According to DFT (PBEsol), the band of the O-H stretch of weakly hydrogen-bonded OH bonded to Si (the higher in wavenumber of 2 such; 2 modes per cell) at the reacting site before the step O-H* + SiMe3(OEt) → O-SiMe2(OEt)* + CH4 on α-cristobalite SiO2(101) with 4.9 single silanols per nm² (1.6 nm² cell) (remark: not checked against measurements) has a per-cell infrared absorption intensity for light polarized normal to the surface of 2.6 km/mol.
According to PBEsol ΔSCF on r2SCAN+rVV10 geometries, a surface Hf atom (bonded to 4 O and 2 F, and to N of the adsorbate; 0.9 Å below the adsorbate-free surface's top heavy atom) beside intact adsorbed SiMe3(NMe2) on fluorine-terminated m-HfO2(001) with a bridging F density of 7.6 nm⁻² (surface coverage 0.95 nm⁻²) (remark: its lab check passed, but had no case like this; one of several forms of this termination; the surface is metastable, as it has a lower form; its calibration, in a metal, may not carry over; less sure for a transition metal in a compound) has a BE(Hf 4f7/2) relative to E_vac of the surface prior to adsorption (single-line experimental calibration) of 22.23 eV.
At the PBEsol at r2SCAN's lattice level, the complex formed by carbon on the oxygen site and silicon on the aluminum site (C_O–Si_Al) in α-Al2O3 (C1 geometry, q = +1) shows an average distance between the defect Si atom and 3 neighboring O atoms of 1.794 Å and a C–Si bond length at the defect of 1.826 Å.
According to r2SCAN+rVV10, a gain peak (mostly the O-H stretch of hydrogen-bonded OH bonded to Mo) in the infrared difference spectrum (after less before, reacting groups only, field normal to the surface, 20 cm-1 line width) of the step O-MoO2Cl* + H2O → O-MoO2(OH)* + HCl (earlier: MoO2Cl2 binds at O-H and loses Cl as HCl) on amorphous InGaZnO4 with 6.9 OH per nm² (1.2 nm² cell) (remark: not checked against measurements; one small patch, and a learned potential made the glass; the product may have lower forms) has a ΔIIR gained per cell (equal-height single line) of 78 km/mol.
At the HSE06 ΔSCF on r2SCAN+rVV10 geometries level, a Ga atom (in C2H5Ga; bonded to C, and to 4 O of the surface) of the adsorbed product of the step O-H* + O-GaEt2* → (O)2GaEt* + C2H6 (earlier: GaEt3 binds at O-H and loses Et as C2H6) on hydroxylated rutile SnO2(110), with 4.7 terminal OH and 4.7 bridging OH per nm² (coverage 0.78 per nm²) (remark: its lab check passed, but had no case like this; its calibration, in a metal, may not carry over; the product may have lower forms) shows a BE(Ga 2p3/2) relative to E_vac of the surface prior to adsorption (single-line experimental calibration) of 1123.15 eV.
At the harmonic transition-state theory on optB88-vdW//rev-vdW-DF2 level, the loss of one O atom from adsorbed MoOCl4 to the Mo(321) surface, leaving MoCl4* and O*, at a CH3 precoverage of 7.2 per nm² (supercell area of 1.11 nm²) (remark: the same calculation in rev-vdW-DF2 missed its lab check on clean surfaces' barriers; the barrier may be too high, as the path starts above the reactants' lowest state; the layer rearranges into a higher form than its reference, and a lower one may exist; the search may have missed a lower arrangement of the layer; any barrier to entering the layer is left out; may be too fast, as any rise to the separated fragments isn't counted) shows a common logarithm of the reaction probability per surface collision from the gas phase at 300 °C, layer blocking not included of 0.0.
At the rev-vdW-DF2 level, H2O adsorbed on Ir(111) precovered with 2.9 CH2CHCH2 per nm² (1.03 nm² cell) shows a r(O–H) within the adsorbate of 0.98 Å.
According to RPBE//r2SCAN+rVV10, the reaction 1/2 N2(g) → N(surface) on bare Ru(10-10) following nitrogen adsorption, 2.2 × 10¹⁴ cm⁻² N added (0.92 nm² supercell) (remark: r2SCAN+rVV10 missed its lab check; r2SCAN+rVV10's magnetism here may be an artefact) has an integral reaction energy at this coverage, averaged from zero coverage of -0.31 eV and a ΔEr averaged over the coverage interval starting at 1.1 nm⁻² and ending at this coverage of -0.33 eV.
According to RPBE on rescaled r2SCAN geometries, I bound to the Ni vacancy in Ni3Si [Pm-3m] (11 Ni and 1 Si neighbouring I, after migration of one Si from its own sublattice to that of Ni, energy to create the vacancy included, I supplied by I2 gas, Ni removed to a pure Ni reservoir) (remark: not checked against measurements) has a solution energy E_sol excluding zero-point energy of 4.91 eV and an E_sol incl. r2SCAN ZPE of 4.93 eV.
According to rev-vdW-DF2, the reaction SiH3N(CH3)2* → SiH2N(CH3)2* + H* on Si-terminated CoSi2(111) precovered with 1.3 iPr-amd per nm² (1.49 nm² cell, iPr-amd: N,N'-diisopropylacetamidinate) (remark: this method missed its lab check on clean surfaces' barriers; the clean surface was searched harder than the layer; the clean surface's cell may differ in width; the clean surface's value is doubtful) has a transition-state destabilization relative to the clean surface, both energies referenced to the gas (positive = less stable) of 0.79 eV.
According to transition-state theory on HSE06-D3(BJ)//r2SCAN+rVV10, the reaction Si-H* + VOCl3 → Si-VOCl2* + HCl (ligand exchange on a hydrogen-ended surface) on H-terminated Si(100)-(2×1) with one H per dimer atom (1.18 nm² supercell) (remark: not checked against measurements) has a log10 of the gas-surface reaction rate in s⁻¹ per free site at a reactant gas pressure of 1 Torr and 100 °C of -8.5, a log10 of the gas-surface reaction rate in s⁻¹ per free site at a reactant gas pressure of 1 Torr and 200 °C of -6.4, a log10 of the gas-surface reaction rate in s⁻¹ per free site at a reactant gas pressure of 1 Torr and 300 °C of -5.0, a log10 of the gas-surface reaction rate in s⁻¹ per free site at a reactant gas pressure of 1 Torr and 400 °C of -4.0, a log10[k(100 °C)/s⁻¹], starting from the adsorbed state of -3.4 and a log10[k(200 °C)/s⁻¹], starting from the adsorbed state of 0.0.
At the ωB97M-V/SMD//B3LYP-D4 level, the transition state in the aqueous cleavage of the Si-O bond of Si(CH2CH2CF3)(CH3)2-OSiH3 (a cluster model of a silylated oxide or low-k film) by water (helped by H3PO4) (3 further explicit waters, etchant at 1 mol/L, direct path with no adduct; at this point: Si-O forms, Si-O breaks and 2 H transfers) shows a WBI of the Si–O bond to the leaving group of 0.22, an IAO partial charge of the central Si of 1.50 e, an IAO charge on the leaving O of -0.88 e and a Si-O Wiberg bond order (forming bond) of 0.43.